Calculated properties

crystal  space group  theory  result  experiment
Ba2ZnNiO5  Amm2  r2SCAN  density 6.03 g/cm^3; energy relative to competing phases 72 meV atom⁻¹; cohesive energy of the solid 4.73 eV/atom  -
ZnInAlO4  P2/m  r2SCAN+rVV10  density 5.79 g/cm^3; energy relative to competing phases 46 meV atom⁻¹; cohesive energy of the solid 5.13 eV/atom  -
orthorhombic ScIrZn  #63  r2SCAN  density 10.02 g/cm^3; energy relative to competing phases 64 meV atom⁻¹; cohesive energy of the solid 4.96 eV/atom; Fermi-level density of states 0.53 per eV per atom  -
kyawthuite (bismuth antimonate)  -  r2SCAN  density 8.30 g/cm^3; energy relative to competing phases -72 meV atom⁻¹; cohesive energy of the solid 4.18 eV/atom  -
tetragonal ScTa4C5  #87  r2SCAN  density 12.24 g/cm^3; energy relative to competing phases 1 meV atom⁻¹; cohesive energy of the solid 8.18 eV/atom; Fermi-level density of states 0.24 per eV per atom  -
Ag6BiO8(CO3)  Cc  r2SCAN+rVV10  density 7.05 g/cm^3; energy relative to competing phases 27 meV atom⁻¹; cohesive energy of the solid 3.72 eV/atom; Fermi-level density of states 0.48 per eV per atom  -
orthorhombic YAlO3 (yttrium monoaluminate)  #57  r2SCAN  density 5.37 g/cm^3; energy relative to competing phases 17 meV atom⁻¹  YAlO3 (orthorhombic perovskite, Pnma): density 5.35 g/cm³
triclinic (AsH3)(As4S4)  #1  r2SCAN+rVV10  density 2.90 g/cm^3; energy relative to competing phases 92 meV atom⁻¹; cohesive energy of the solid 2.93 eV/atom  -
monoclinic (COS)(CO2)5  #4  r2SCAN+rVV10  density 1.72 g/cm^3; energy relative to competing phases 35 meV atom⁻¹; cohesive energy of the solid 5.72 eV/atom  -
cubic TlGa26SbAs26  #216  r2SCANh  density 5.45 g/cm^3; energy relative to competing phases 20 meV atom⁻¹  -
orthorhombic BaNdFeO4  #62  r2SCAN+U  density 6.56 g/cm^3; energy relative to competing phases -15 meV atom⁻¹  -
orthorhombic TiMoTe4  #31  r2SCAN+D4  density 6.56 g/cm^3; Fermi-level density of states 0.463 per eV per atom  -
monoclinic ZnRhO3  #12  r2SCAN  density 6.42 g/cm^3; energy relative to competing phases 100 meV atom⁻¹; cohesive energy of the solid 4.22 eV/atom; Fermi-level density of states 0.34 per eV per atom  -
Mn2InSbO6  R3  r2SCAN+U  density 6.08 g/cm^3  -
monoclinic ScMn31Si8B12  #6  r2SCAN  density 6.10 g/cm^3; energy relative to competing phases 78 meV atom⁻¹; cohesive energy of the solid 4.47 eV/atom; Fermi-level density of states 0.40 per eV per atom  -
NdRuSiH  P4/nmm  r2SCAN  density 7.02 g/cm^3; energy relative to competing phases 30 meV atom⁻¹; Fermi-level density of states 0.32 per eV per atom  -
sillenite-type bismuth silicon oxide  -  r2SCAN  density 9.07 g/cm^3; energy relative to competing phases -13 meV atom⁻¹; cohesive energy of the solid 4.13 eV/atom  density 9.2 g/cm³ (sillenite)
tetragonal Rh3Cu  #129  r2SCAN  density 11.70 g/cm^3; energy relative to competing phases 16 meV atom⁻¹; cohesive energy of the solid 5.04 eV/atom; Fermi-level density of states 0.97 per eV per atom  -
rhombohedral LiZn2VMoO8  #146  r2SCAN  density 3.56 g/cm^3; energy relative to competing phases 47 meV atom⁻¹; cohesive energy of the solid 5.01 eV/atom  -
monoclinic Be2InAsTe2  #9  r2SCAN+rVV10  density 5.31 g/cm^3; energy relative to competing phases 13 meV atom⁻¹; cohesive energy of the solid 3.50 eV/atom  -
trigonal Y7Bi3Te6  #162  r2SCAN+rVV10  density 6.26 g/cm^3; energy relative to competing phases 8 meV atom⁻¹; cohesive energy of the solid 4.79 eV/atom; Fermi-level density of states 0.02 per eV per atom  -
monoclinic CrTe3O12  #4  r2SCAN+rVV10  density 5.36 g/cm^3; energy relative to competing phases 30 meV atom⁻¹; cohesive energy of the solid 3.99 eV/atom  -
orthorhombic Tl2MgS2  #72  r2SCAN+rVV10  density 6.19 g/cm^3; energy relative to competing phases 117 meV atom⁻¹; cohesive energy of the solid 3.35 eV/atom  -
Ge2SeS3  P2/c  r2SCAN+rVV10  density 3.85 g/cm^3; energy relative to competing phases 30 meV atom⁻¹; cohesive energy of the solid 3.67 eV/atom  -
Mg2Zn3TeS4  R3m  r2SCAN  density 3.69 g/cm^3; energy relative to competing phases 67 meV atom⁻¹; cohesive energy of the solid 3.29 eV/atom  -
cubic Pd3In7  #229  r2SCAN  density 8.69 g/cm^3; energy relative to competing phases -24 meV atom⁻¹; cohesive energy of the solid 3.37 eV/atom; Fermi-level density of states 0.17 per eV per atom  -
Na4Al3Ge3O12(OH)  R3c  r2SCAN  density 2.84 g/cm^3; energy relative to competing phases 14 meV atom⁻¹; cohesive energy of the solid 5.06 eV/atom  -
orthorhombic Sr3PdO4  #47  r2SCAN  density 5.73 g/cm^3; energy relative to competing phases 14 meV atom⁻¹; cohesive energy of the solid 5.05 eV/atom  -
trigonal Ti3Te2O12  #149  r2SCAN  density 5.04 g/cm^3; energy relative to competing phases 69 meV atom⁻¹; cohesive energy of the solid 5.23 eV/atom  -
monoclinic Ba2Ca3Si2N6  #12  r2SCAN  density 4.19 g/cm^3; energy relative to competing phases 46 meV atom⁻¹; cohesive energy of the solid 4.94 eV/atom  -
MgZr3Bi2  P4/nmm  r2SCAN+rVV10  density 8.27 g/cm^3; energy relative to competing phases 16 meV atom⁻¹; cohesive energy of the solid 4.57 eV/atom; Fermi-level density of states 0.39 per eV per atom  -
SrCu9Si4  I4/mcm  r2SCAN  density 6.80 g/cm^3; energy relative to competing phases -59 meV atom⁻¹; cohesive energy of the solid 4.21 eV/atom; Fermi-level density of states 0.16 per eV per atom  -